Computed values

With r²SCAN+rVV10 + SOC, we obtain for Rh substitutional at the W site of freestanding single-layer 2H-WSe2 (remark: such values missed their lab check) a transition level ε(0/1−) measured from the VBM of 0.93 eV, a transition level ε(0/1−) measured down from the CBM of 0.48 eV, a CTL (0/-1) w.r.t. vacuum of -4.15 eV, a transition level ε(1−/2−) measured from the VBM of 1.90 eV, a transition level ε(1−/2−) measured down from the CBM of -0.49 eV and a CTL (-1/-2) w.r.t. vacuum of -3.19 eV.
With r²SCAN+rVV10, we obtain for an adatom of O on free-standing monolayer ZrNCl (β) (remark: one charge is never the lowest in HSE06 (negative U); such values missed their lab check) a transition level ε(1−/2−) measured from the VBM of 2.32 eV, a transition level ε(1−/2−) measured down from the CBM of -0.13 eV and a CTL (-1/-2) w.r.t. vacuum of -4.62 eV.
With r²SCAN, we obtain for the V_Hf–F_O pair in o-HfO2 (space group Pca21) (ground-state structure at each charge state q) (remark: its two charges lie on unlike sites or axes; not checked against measurements) a transition level ε(1−/3−) measured from the VBM of 0.85 eV, a dε(-1/-3)/dP, referenced to the VBM of 9 meV/GPa and a rate of change with pressure of EC − ET for the (-1/-3) level of 3 meV/GPa.
With rev-vdW-DF2, we obtain for B interstitial inside the layer of free-standing monolayer 2H-MoSe2 (remark: such values missed their lab check) a transition level ε(1+/0) measured from the VBM of 0.51 eV, a transition level ε(1+/0) measured down from the CBM of 0.98 eV, a CTL (+1/0) w.r.t. vacuum of -5.02 eV, a transition level ε(0/1−) measured from the VBM of 1.05 eV, a transition level ε(0/1−) measured down from the CBM of 0.44 eV and a CTL (0/-1) w.r.t. vacuum of -4.48 eV.
With HSE06, we obtain for interstitial W in α-Al2O3 (space group R-3c) (in its lowest form at each charge) (remark: the same atoms are lower as another defect; a doubtful state; not checked against measurements) a transition level ε(4+/2+) measured from the VBM of 3.27 eV, a dε(+4/+2)/dP, referenced to the VBM of -13 meV/GPa and a rate of change with pressure of EC − ET for the (+4/+2) level of 64 meV/GPa.
With DD-RSH-CAM, we obtain for Cr_i in orthorhombic ordered Hf0.5Zr0.5O2 (space group Cmmm) (remark: a lower state may be missing; less sure for a partly filled d or f shell; this method missed its lab check) a transition level ε(1+/0) measured from the VBM of 6.13 eV and a transition level ε(1+/0) measured down from the CBM of 0.33 eV.
Calculations on oxygen substituting for selenium in a free-standing black-phosphorus-like puckered GeSe monolayer with dielectric-dependent range-separated hybrid r²SCAN (remark: an unsure charge correction; such values missed their lab check) yield a transition level ε(2+/0) measured from the VBM of -0.31 eV, a transition level ε(2+/0) measured down from the CBM of 2.96 eV, a CTL (+2/0) w.r.t. vacuum of -5.82 eV, a transition level ε(0/2−) measured from the VBM of 2.19 eV, a transition level ε(0/2−) measured down from the CBM of 0.46 eV and a CTL (0/-2) w.r.t. vacuum of -3.32 eV.
With HSE06, we obtain for substitutional In on the Dy site in cubic Dy2O3 (Wyckoff 8a site, 6-fold coordinated by O, mean neighbour distance 2.28 Å) (remark: the host's gap may be too narrow; 4f levels left out) a transition level ε(0/2−) measured from the VBM of 4.92 eV and a transition level ε(0/2−) measured down from the CBM of 0.55 eV.
With r²SCAN, we obtain for Pb_Ga in wurtzite GaN (ground-state structure at each charge state q) (remark: not checked against measurements) a transition level ε(1+/0) measured from the VBM of 1.93 eV, a dε(+1/0)/dP, referenced to the VBM of 21 meV/GPa and a rate of change with pressure of EC − ET for the (+1/0) level of 15 meV/GPa.
With HSE06, we obtain for P on Si's site in beta-Si3N4 (space group P63/m) (net spin 1 μB at charge -2 and 0 μB at charge -3) (remark: it has rearranged away from the named sites; one charge is never the lowest (negative U)) a transition level ε(2−/3−) measured from the VBM of 4.68 eV and a transition level ε(2−/3−) measured down from the CBM of 1.09 eV.
With DD-RSH-CAM, we obtain for Ru_Ga in monoclinic ordered Ga0.125Al0.875N (space group Cm) (chemically ordered alloy) (remark: less sure for a partly filled d or f shell) a transition level ε(3+/2+) measured from the VBM of 0.31 eV, a transition level ε(3+/2+) measured down from the CBM of 5.67 eV, a transition level ε(2+/1+) measured from the VBM of 1.18 eV, a transition level ε(2+/1+) measured down from the CBM of 4.80 eV, a transition level ε(1+/0) measured from the VBM of 3.20 eV and a transition level ε(1+/0) measured down from the CBM of 2.78 eV.
Calculations on B_i in diamond (C) with HSE06 (remark: a lower state may be missing; the guest may have taken a host atom's site; the host's gap may be too narrow; this method missed its lab check) yield a transition level ε(1+/0) measured from the VBM of 1.31 eV, a transition level ε(1+/0) measured down from the CBM of 3.99 eV, a transition level ε(0/1−) measured from the VBM of 2.56 eV, a transition level ε(0/1−) measured down from the CBM of 2.74 eV, a transition level ε(1−/2−) measured from the VBM of 4.98 eV and a transition level ε(1−/2−) measured down from the CBM of 0.32 eV.
With HSE06, we obtain for S interstitial inside the layer of free-standing monolayer 2H-WS2 (remark: the same atoms are lower as another defect; such values missed their lab check) a transition level ε(0/1−) measured from the VBM of 2.40 eV, a transition level ε(0/1−) measured down from the CBM of -0.04 eV, a CTL (0/-1) w.r.t. vacuum of -3.71 eV, a transition level ε(1−/2−) measured from the VBM of 2.57 eV, a transition level ε(1−/2−) measured down from the CBM of -0.21 eV and a CTL (-1/-2) w.r.t. vacuum of -3.54 eV.
With r²SCAN, we obtain for vanadium (V, which isn't a vacancy) on In's site in bixbyite In2O3 (space group Ia-3) (in its lowest form at each charge) (remark: not checked against measurements) a transition level ε(2+/1+) measured from the VBM of 1.26 eV, a dε(+2/+1)/dP, referenced to the VBM of -16 meV/GPa and a rate of change with pressure of EC − ET for the (+2/+1) level of 50 meV/GPa.
With G0W0 from r²SCAN + r²SCAN relaxation energies, we obtain for W_Ta in B-Ta2O5 (remark: spin-orbit coupling matters here, and is left out; less sure for a partly filled d or f shell; the host's gap is unsure; not converged with the cell's size; not checked against measurements) a transition level ε(1+/0) measured from the VBM of 3.74 eV.
With HSE06, we obtain for As on Si's site next to interstitial F in alpha-quartz SiO2 (space group P3221) (in its lowest form at each charge) (remark: not checked against measurements) a transition level ε(1+/0) measured from the VBM of 0.09 eV, a dε(+1/0)/dP, referenced to the VBM of 161 meV/GPa and a rate of change with pressure of EC − ET for the (+1/0) level of -56 meV/GPa.
Calculations on substitutional C on the O site in freestanding BiOCl monolayer with HSE06 (remark: such values missed their lab check) yield a transition level ε(2+/2−) measured from the VBM of 2.17 eV, a transition level ε(2+/2−) measured down from the CBM of 1.60 eV and a CTL (+2/-2) w.r.t. vacuum of -6.01 eV.
Calculations on Na on Al's site in In3AlAs4 (space group P-43m) (an ordered alloy) with DD-RSH-CAM (remark: spin-orbit coupling matters here, and is left out; may be too deep; not converged with the cell's size; a charge may not be stable) yield a transition level ε(0/1−) measured from the VBM of 0.39 eV, a transition level ε(0/1−) measured down from the CBM of 0.76 eV, a transition level ε(1−/2−) measured from the VBM of 0.55 eV and a transition level ε(1−/2−) measured down from the CBM of 0.60 eV.
Experiment gives Ga2O3 (β, C2/m) a defect level below the conduction band of 20 meV (for H, donor). Calculations on H_O in corundum-type Ga2O3 with HSE06 + a hydrogenic model with r²SCAN's band mass (remark: the host's gap may be too narrow; this method missed its lab check) yield a transition level ε(1+/0) measured from the VBM of 4.62 eV and a transition level ε(1+/0) measured down from the CBM of 0.02 eV.
Calculations on oxygen substituting for selenium in a free-standing black-phosphorus-like puckered SnSe monolayer with HSE06 (remark: one charge is never the lowest in HSE06 (negative U); an unsure charge correction; such values missed their lab check) yield a transition level ε(2+/1+) measured from the VBM of -0.01 eV, a transition level ε(2+/1+) measured down from the CBM of 1.61 eV and a CTL (+2/+1) w.r.t. vacuum of -4.78 eV.
Calculations on the O_i–V_Si pair in c-Si (net magnetization 1 μB (q = +1), 0 μB (q = 0)) with r²SCAN (remark: one charge would lose its carrier to a band; this method missed its lab check) yield a transition level ε(1+/0) measured from the VBM of -0.10 eV and a transition level ε(1+/0) measured down from the CBM of 0.87 eV.
Calculations on As_i in rutile MgF2 (space group P42/mnm) with DD-RSH-CAM (remark: a lower state may be missing; an unsure finite-size correction; the carriers may be the host's own; a charge may not be stable; the host's gap may be too wide; this method missed its lab check) yield a transition level ε(5+/3+) measured from the VBM of 4.62 eV and a transition level ε(5+/3+) measured down from the CBM of 9.59 eV.
Calculations on Y on Si's site in zinc-blende SiGe (space group F-43m) (an ordered alloy, net spin 0 μB at charge +1 and 1 μB at charge 0) with HISS (remark: this method missed its lab check) yield a transition level ε(1+/0) measured from the VBM of 0.13 eV and a transition level ε(1+/0) measured down from the CBM of 1.22 eV.
Calculations on C_Ga in CuAu-ordered Ga0.5Al0.5As (chemically ordered alloy) with DD-RSH-CAM (remark: this method missed its lab check) yield a transition level ε(1+/0) measured from the VBM of 1.27 eV, a transition level ε(1+/0) measured down from the CBM of 0.76 eV, a transition level ε(0/1−) measured from the VBM of 1.67 eV and a transition level ε(0/1−) measured down from the CBM of 0.37 eV.
Calculations on Co_Mg in rock-salt MgO (ground-state structure at each charge state q) with r²SCAN (remark: the spin is unsure; a doubtful electronic state; not checked against measurements) yield a transition level ε(1+/0) measured from the VBM of 1.68 eV, a dε(+1/0)/dP, referenced to the VBM of 22 meV/GPa and a rate of change with pressure of EC − ET for the (+1/0) level of 39 meV/GPa.
Calculations on S_O in cubic Y2O3 (space group Ia-3) with G0W0 from r²SCAN + r²SCAN relaxation energies (remark: the host's gap may be too narrow; the carriers probably lie mostly on the host's atoms; not converged with the cell's size; not checked against measurements) yield a transition level ε(2+/0) measured from the VBM of 1.84 eV.
Calculations on a single interstitial Al atom in a-MgSiO3 (ground-state site in each structural model, averaged over models) with DD-PBE0 on r²SCAN geometries (remark: not checked against measurements; a learned potential made the glass; a charge between them is left out, as it didn't stay on the guest) yield a transition level ε(3+/1+) measured from the VBM of 5.23 eV.
Calculations on Cl_i in rutile TiO2 with DD-RSH-CAM (remark: a lower state may be missing; the guest may have taken a host atom's site; this method missed its lab check) yield a transition level ε(1+/1−) measured from the VBM of 2.45 eV and a transition level ε(1+/1−) measured down from the CBM of 1.63 eV.
With PBEsol on r²SCAN geometries, we obtain for an extra Zn atom in organosilicate glass (SiCOH) with one methyl group to three Si (ground-state site in each structural model, averaged over models) (remark: not checked against measurements; the glass is a bond-switching model) a transition level ε(2+/0) measured from the VBM of 1.86 eV.
Calculations on Ca_Si in 4H-SiC (ground-state structure at each charge state q) with HSE06 (remark: not checked against measurements) yield a transition level ε(1−/2−) measured from the VBM of 1.58 eV, a dε(-1/-2)/dP, referenced to the VBM of 6 meV/GPa and a rate of change with pressure of EC − ET for the (-1/-2) level of -4 meV/GPa.
With r²SCAN, we obtain for Cr on Zr's site in monoclinic ZrO2 (space group P21/c) (net spin 1 μB at charge +1 and 2 μB at charge 0) (remark: this method missed its lab check) a transition level ε(1+/0) measured from the VBM of 0.65 eV and a transition level ε(1+/0) measured down from the CBM of 3.51 eV.
Calculations on Zr_Ca in cubic CaF2 (space group Fm-3m) with r²SCAN with HSE06 band edges (remark: less sure for a partly filled d or f shell; the host's gap may be too narrow) yield a transition level ε(2+/1+) measured from the VBM of 6.10 eV, a transition level ε(2+/1+) measured down from the CBM of 3.34 eV, a transition level ε(1+/0) measured from the VBM of 7.45 eV and a transition level ε(1+/0) measured down from the CBM of 2.00 eV.